PET-OMat-S (machine-learned potential) predicts that Ga3PAsSb (P3m1) (on the lattice of In3PAsSb) has a min. optical phonon freq. at Γ (imag. as negative) of 48.21 1/cm. Tersoff (force field) gives GeSi₃ (P3m1, no. 156) (pressurized to 2 GPa) a min. optical phonon freq. at Γ (imag. as negative) of 143.9 1/cm. DFT-PBEsol predicts that TaNbP2 (Pc) (-1% biaxial strain in the (001) plane) has a min. optical phonon freq. at Γ (imag. as negative) of 139.5 1/cm. rigid-ion Morse (force field) predicts that ZnGeO3 (R-3) (on the lattice of ZnSnO3) has a min. optical phonon freq. at Γ (imag. as negative) of 88.11 1/cm.